Task: estimate the r2SCAN meta-GGA result for monoclinic Sn₇Se₆Te [C2/m].
Answer: Sn-site bond length averaged over the 6 nearest neighbours 3.037 Å

Task: estimate the HSE06 hybrid DFT result for rhombohedral TiRhCoGe [R3m] (+0.8% biaxial strain in the (0001) plane).
Answer: theoretical band gap 0.9 eV